Computed values

* Be2Br3I in Cm: revM11 calculated min. direct gap 10.26 eV
* NaP₃O₈ in C2/m, ε_[001] = -3%, uniaxial: DSH calculated min. direct gap 9.550 eV
* carbon dioxide in P6₂22: PBEsol calculated min. direct gap 6.396 eV
* LaLiTiO4 in P4/nmm, at 9 GPa: vdW-DF-C09 calculated min. direct gap 2.905 eV
* C7H5NO5 in P-1, +1.5% biaxial strain in the (001) plane, other dimensions held: r²SCAN+D3(BJ)-ATM calculated min. direct gap 2.836 eV
* MgPb₃S₄ in C2/m, (001) plane strained biaxially by +1%: TPSSh calculated min. direct gap 1.805 eV
* SnMg3O4 in R-3m: r2SCAN calculated min. direct gap 1.095 eV
* Cd₃Be₂Se₄Te in R3m, ε_[0001] = +3%, uniaxial: MN12-SX calculated min. direct gap 0.617 eV
* mercury sulfide in P3m1: B3PW91 calculated min. direct gap 0.427 eV; vs observed: HgS (α (cinnabar, hexagonal), P3121): band gap = 2.0 eV
* C₁₆H₁₁BrO in P2₁/c, at a pressure of 2 GPa: TASK calculated min. direct gap 2.230 eV
* CsSbN₂ in Fd3̄m, at a pressure of 4 GPa: PBEsol calculated min. direct gap 0.461 eV
* Ge₂S₃H₂ in R3̄, at a pressure of 6 GPa: GW (G0W0@PBEsol) calculated min. direct gap 3.303 eV